compound; space group; case; functional; remark; result; observed
Cl6 Cs2 Mo1; I4/mmm; -; DFT (r2SCAN); -; "shear elastic modulus 7 GPa; modulus of elasticity in tension 17 GPa"; -
ThO2; Fm-3m; -; derived from the RPA on the volume (on r2SCAN's orbitals); -; RPA partial density of Th 8.76 g/cm3; -
MoPt; Pmma; -; DFT (r2SCAN); -; "shear elastic modulus 149 GPa; modulus of elasticity in tension 383 GPa"; -
sulvanite-type Cu3NbS4; -; -; hybrid DFT (HSE06); -; calculated direct band gap 3.11 eV; -
Cd4ZnTe5; R3m; -; r2SCAN+rVV10; -; "mass density 5.75 g/cm3; energy above the convex hull of competing phases 14 meV/atom; cohesive energy of the solid 2.46 eV per atom"; -
Mn5B3; I4/mcm; neutral B vacancy; DFT (r2SCAN); -; "neutral vacancy formation energy E_f for the highest-electronegativity element 2.35 eV; net magnetic moment of the vacancy supercell relative to the pristine supercell 1.37 μB"; -
Be1 Cu2 S4 Sn1; I-42m; -; AFQMC on cohesion (with the RPA's size correction); -; "AFQMC cohesive energy 3.94 eV per atom; fraction of the cohesive energy due to electron correlation 44 %"; -
half-Heusler TaRuSb; -; -; r2SCAN+rVV10; -; average volume per atom 19 A^3/atom; -
zinc-blende AlAs; F-43m; -; DFT (r2SCAN); -; bulk modulus B 76 GPa; bulk modulus 74.4 GPa (zincblende)
Au3 Na3 Sb2; R-3m; -; hybrid DFT (HSE06); -; calculated bandgap energy 0.0 eV; -
Fe9 Ge1; C2/m; -; DFT (r2SCAN); -; "maximum atomic magnetic moment μ_max 2.74 μB; μ0M 2.26 T; modulus of the electron spin polarization P(EF) 18 %; energy advantage of parallel spin alignment over the best alternative arrangement 117 meV per magnetic atom"; -
Cu1 Fe1 O6 Pr2; P21/c; -; r2SCAN+U; 4f levels left out; calculated bandgap energy 0.6 eV; -
Fe1 Mn7; Fm-3m; -; r2SCAN+DMFT at 600 K with a fixed double counting; -; proportion of states on the magnetic ions at the poorer edge of the DMFT band gap, defined as 0 if the gap is absent or set by a broad band 0.00 %; -
Co1 Ga1 Mg1; Imma; -; DFT (r2SCAN); -; magnetic moment per atom 0.5 μ_B/atom; -
Ba1 Pd5 Si2; Immm; -; DFT (r2SCAN); -; bulk modulus B 95 GPa; -
B2 Co2 Pr1; I4/mmm; -; DFT (r2SCAN); 4f moments left out; magnetic moment per atom 0.0 μ_B/atom; saturation moment per atom 0.334 μB
Ge2 La3 Ni2; Immm; -; DFT (r2SCAN); -; "mass density 6.80 g/cm3; energy above the convex hull of competing phases 38 meV/atom; cohesive energy of the solid 4.81 eV per atom; total density of states (TDOS) at EF 0.82 per eV per atom"; -
O7 Sc2 Ti2; Fd-3m; -; DFT (r2SCAN); -; bulk modulus B 211 GPa; -
ZrCoGe; Pnma; -; DFT (r2SCAN); -; average volume per atom 16 A^3/atom; -
Mn2FeSi; F-43m; -; the RPA on formation and cohesion (on r2SCAN's orbitals); from α-Mn; ΔEf^RPA -0.241 eV per atom; -
Cs1 Cu1 Se4 Y2; Cmcm; -; DFT (r2SCAN); -; formation energy per atom -1.7 eV per atom; -
Fe1 O5 Ti2; Cmcm; -; UppASD on a fit to orders in HSE06; -; Néel temperature TN adopted in atomistic spin dynamics (ASD) 26 K; -
Ge2 Ru1 Y2; C2/m; -; DFT (r2SCAN); -; calculated bandgap energy 0.0 eV; -
Ca4 O5 Zn1(130); I4; -; DFT (r2SCAN); -; VBM depth below vacuum 4.2 eV; -